Calculated properties

With HSE06, we obtain for a Si vacancy defect near the (001) Si/Al<sub>2</sub>O<sub>3</sub> interface (4.6 Å into the Si from interface 2, the lower (001) face of Si against Al2O3, at a site bonded to 4 Si) (remark: one site in one model; this method missed its lab check) a vertical level above valence band of Si (charge +1 to 0) of 0.33 eV, a relaxation energy after the vertical transition (charge +1 to 0) of 0.34 eV and a mass-weighted displacement ΔQ between the charge states (+1/0) of 6.3 amu^½ Å.
Calculations on O interstitial near the Si(001) interface with HfO<sub>2</sub> (0.6 Å deep on the Si side of interface 2, lower Si(001)/HfO<sub>2</sub>, 2 Si bonds at q = +2, 2 Si bonds at q = 0) with HSE06 (remark: one site in one model; a metastable level; this method missed its lab check; includes rebonding) yield a vertical level above valence band of Si (charge +1 to +2) of 0.02 eV, a relaxation energy after the vertical transition (charge +1 to +2) of 1.05 eV and a mass-weighted displacement ΔQ between the charge states (+2/+1) of 6.5 amu^½ Å.